Be<sub>3</sub>CdS<sub>4</sub> (R3m, No. 160) by r²SCAN -> theoretical VBM–CBM gap 2.40 eV
NbTlTeO<sub>6</sub> (Ima2, No. 46) by r²SCAN -> net spin moment 0.00 μB per atom
BeLiP (P4/nmm, No. 129) by r2SCAN+rVV10 -> volumetric mass density 2.00 g/cm^3, formation energy with respect to competing phases -129 meV atom⁻¹, E<sub>coh</sub> 3.69 eV atom⁻¹; vs experimental value: density = 1.98 g/cm³ (anti-PbFCl type)
ordered MgGeAs<sub>0.5</sub>P<sub>1.5</sub> (C2, No. 5) by HSE06 -> formation energy per atom -0.37 eV atom⁻¹